DFT results

According to r2SCAN on r2SCAN+rVV10 geometries, a surface O atom (bonded to 2 H and Hf; donating an H bond to O; 1.1 Å below the adsorbate-free surface's top heavy atom) beside reacted SiH3Cl (split into SiH3 (on O) and Cl (on Hf)) on amorphous HfO2 surface with OH at an areal density of 6.7 nm⁻² (adsorbed at a surface density of 0.84 × 10¹⁴ per cm²) (remark: one small patch, and a learned potential made the glass; other products may be lower) has a ground-state Bader charge of O of -1.31 e and a Q_Bader of O (final state, incl. core-hole charge) of -0.78 e.